* orthorhombic GaMgLiO3 [#44]: DSH computed band gap 6.77 eV
* tetragonal Zn2TiSb [#119], in the ZrZn2Sb lattice: LDA computed band gap 0.00 eV
* orthorhombic AgAuY [#63]: vdW-DF3-opt2 computed band gap 0.00 eV
* tetragonal ZnHf5 [#123]: HSEsol computed band gap 0.00 eV
* orthorhombic Pb2HfGeO8 [#35], in the HfSn2GeO8 lattice: HSEsol computed band gap 2.48 eV
* hexagonal Ru5Mo3 [#187]: MS2 computed band gap 0.00 eV
* triclinic ScInAu2Se3S [#1]: r2SCAN computed band gap 1.26 eV
* orthorhombic Ga2InSbAs2 [#44]: PBEsol computed band gap 0.00 eV